First-principles data

At the r2SCAN+rVV10 level, BaIrP (P2_13) shows a mass per unit volume of 8.82 g/cm^3, a crystal binding energy relative to isolated atoms of 5.54 eV/atom and a density of states at the Fermi energy of 0.28 per eV per atom.
At the r2SCAN level, Rb4ZrO4 (P-42_1c) shows an atomic volume of 22 Å³/atom.